Crystal & Symmetry & System & Functional & Remark & Result \\
\hline
WMoRh2 & Pmm2 & - & r2SCAN meta-GGA & - & lattice constant a 2.738 Å; lattice parameter b 4.415 Å; cell parameter along the c axis 4.813 Å \\
MnIn$_{2}$GeO$_{6}$ & R3 & Cu$_\text{Mn}$, substitution level 1/4 & r2SCAN meta-GGA & doubtful: the run may have ended in a false, metastable or unconverged electronic or spin state & ΔE$_{sub}$ 3.1 eV \\
Sc$_{3}$CoRh$_{2}$Pt$_{6}$ & C2/m & - & MACE-MPA-0 (machine-learned potential) & - & formation energy from the elements -0.9 eV/atom \\
Mn$_{4}$CoTe$_{6}$ & R-3 & - & r2SCAN meta-GGA & - & mean density of states in a window of roughly ±0.4 eV centred on E$_{F}$ 0.374 states/eV per atom; spin polarization around the Fermi energy 87.89 %; max. atomic spin moment m$_{s}$ 4.376 μB \\
FrPbF$_{3}$ & R3c & - & SCAN0 & - & calculated largest gap near E$_{F}$ 5.359 eV; calculated energy gap between occupied and unoccupied states 5.359 eV \\
Zn2Cr3GaSe8 & R-3m & neutral Zn vacancy, 28-atom cell, from the pure elements & DFT (PBEsol) & not the ground state & energy of formation 1.8 eV \\
LaScNi$_{10}$ & Pmmm & neutral V$_\text{Ni}$ (site 2 of 5), pure-element reservoirs, 24-atom supercell & r²SCAN+rVV10 & doubtful: it includes the strain energy of another functional's geometry & energy of formation 1.7 eV \\
TiMo$_{3}$Te$_{8}$ & P-6m2 & - & DFT-LDA & - & mean density of states in a window of roughly ±0.4 eV centred on E$_{F}$ 0.294 states/eV per atom \\
PdPtGe & P4/nmm & - & WC+SOC & - & calculated electronic band gap 0.0 eV \\
BeZn$_{2}$SeTe$_{2}$ & P3m1 & - & PET-OMAD-S (machine-learned potential) & - & modulus of rigidity (Hill average) 28.63 GPa; VRH-averaged elastic modulus E 73.26 GPa; elastic stiffness constant C$_{11}$ 97.19 GPa; elastic stiffness constant C$_{12}$ 34.53 GPa; elastic stiffness constant C$_{13}$ 30.23 GPa; elastic stiffness constant C$_{33}$ 113.9 GPa \\
LaRhGa & P6$_{3}$/mmc & (11-20) face, t$_{film}$ = 8.7 Å & r2SCAN meta-GGA & doubtful: the cells may differ in a second way, such as a distortion that only some of them made, so their differences needn't come from the stated change & vacuum work function 3.7 eV \\
ZnIn$_{2}$SnAs$_{4}$ & I-42m & Cd$_\text{Zn}$, substitution level 1/4 & MACE-MPA-0+D3(BJ) (machine-learned potential) & - & ΔE$_{sub}$ 0.3 eV \\